Computed values

When Fr3FeH6 (Fm-3m, #225) is calculated with r2SCAN, the Fe atomic magnetic moment μ(Fe) is 0.88 μB.

We ran r²SCAN+U on K2MnCl2F4 (I4/mmm, #139) and found that its Mn atomic magnetic moment μ(Mn) is 2.58 μB and its Cl atomic magnetic moment μ(Cl) is -0.05 μB.

When Cs2MoCl6 (Fm-3m) is calculated with r²SCAN+U+rVV10, the Mo atomic magnetic moment μ(Mo) is 1.45 μB.

We ran r2SCAN on YCmV2O8 (I-4m2, #119) and found that its site-projected magnetic moment of curium is 6.41 μB.

We ran r2SCAN on Nb2MnNi3 (P63/mmc, #194) and found that its Nb atomic magnetic moment μ(Nb) is -0.47 μB, its Mn atomic magnetic moment μ(Mn) is 3.12 μB and its Ni atomic magnetic moment μ(Ni) is 0.28 μB.

We ran r2SCAN on Eu2F5 (C2/c, #15) and found that its Eu atomic magnetic moment μ(Eu) is 6.34 μB.

We ran r²SCAN+U on NH4VP2O7 (P21/c, #14) and found that its V atomic magnetic moment μ(V) is 1.54 μB.

When RbKNp2Cl8 (P-1) is calculated with r²SCAN+U, the Np atomic magnetic moment μ(Np) is 3.68 μB.

When AmCl5 (P-1) is calculated with r²SCAN+rVV10, the Am atomic magnetic moment μ(Am) is 5.79 μB.

We ran r²SCAN+U+rVV10 on RbBiCrCl6 (C2) and found that its Cr atomic magnetic moment μ(Cr) is 3.45 μB.

We ran r2SCAN on HfCoZn11 (C2/m, #12) and found that its Hf atomic magnetic moment μ(Hf) is 0.04 μB and its Co atomic magnetic moment μ(Co) is 1.20 μB.

When La6RhO12 (R-3) is calculated with r2SCAN, the Rh atomic magnetic moment μ(Rh) is 1.31 μB.

When Rb3UNp2S6 (C2/m, #12) is calculated with r²SCAN+rVV10, the U atomic magnetic moment μ(U) is 2.53 μB and the Np atomic magnetic moment μ(Np) is 3.69 μB.

We ran r2SCAN on FeCoB2 (Pmn21, #31) and found that its Fe atomic magnetic moment μ(Fe) is 1.86 μB and its Co atomic magnetic moment μ(Co) is -0.45 μB.

When MnNbO4 (I-4m2, #119) is calculated with r²SCAN+U, the Mn atomic magnetic moment μ(Mn) is 3.48 μB.

When EuCu4As2 (R-3m) is calculated with r2SCAN, the Eu atomic magnetic moment μ(Eu) is 6.74 μB and the As atomic magnetic moment μ(As) is -0.03 μB.

We ran r²SCAN+U on HgCrPuO6 (C2/c) and found that its Cr atomic magnetic moment μ(Cr) is 2.26 μB and its Pu atomic magnetic moment μ(Pu) is 1.54 μB.

When Sr2Eu2P2O (I4/mmm, #139) is calculated with r²SCAN+rVV10, the Eu atomic magnetic moment μ(Eu) is 6.57 μB, the P atomic magnetic moment μ(P) is -0.06 μB and the O atomic magnetic moment μ(O) is -0.08 μB.

We ran r2SCAN on RbMgZnF6 (Imma) and found that its Zn atomic magnetic moment μ(Zn) is 0.29 μB.

When Eu2NH (R-3m, #166) is calculated with r2SCAN, the Eu atomic magnetic moment μ(Eu) is 6.60 μB and the N atomic magnetic moment μ(N) is -0.22 μB.

We ran r2SCAN on Cr2PdC (R3m, #160) and found that its Pd atomic magnetic moment μ(Pd) is -0.05 μB.

We ran r²SCAN+rVV10 on Cs2NaAmBr6 (Fm-3m, #225) and found that its Am atomic magnetic moment μ(Am) is 5.82 μB.

We ran r2SCAN on Sr2PdCmO6 (P21/c) and found that its Pd atomic magnetic moment μ(Pd) is 0.10 μB and its site-projected magnetic moment of curium is 5.56 μB.

When Mn4SbSe8 (R-3m) is calculated with r2SCAN, the Sb atomic magnetic moment μ(Sb) is 0.14 μB.

When La2CuIn (P4/mmm, #123) is calculated with r2SCAN, the La atomic magnetic moment μ(La) is 0.10 μB and the Cu atomic magnetic moment μ(Cu) is 0.04 μB.

We ran r²SCAN+rVV10 on C12H10Br6CuN2O2 (P21/c, #14) and found that its Cu atomic magnetic moment μ(Cu) is 0.63 μB and its O atomic magnetic moment μ(O) is 0.06 μB.

We ran r2SCAN on Zr3FeCo8 (R3m, #160) and found that its Fe atomic magnetic moment μ(Fe) is 3.15 μB.

We ran r²SCAN+U on Rb5Np2F12 (P-1, #2) and found that its Np atomic magnetic moment μ(Np) is 3.01 μB.

When Ti3NbO8 (P2/m, #10) is calculated with r²SCAN+U, the Nb atomic magnetic moment μ(Nb) is 0.07 μB.

When Sc2Ni3Pt3 (Pmmm, #47) is calculated with r2SCAN, the Sc atomic magnetic moment μ(Sc) is -0.07 μB.

We ran r2SCAN on Sc5Co2Cu (I4/mcm) and found that its Co atomic magnetic moment μ(Co) is 0.57 μB.

We ran r2SCAN on KNa2HgF6 (R3, #146) and found that its Hg atomic magnetic moment μ(Hg) is 0.28 μB.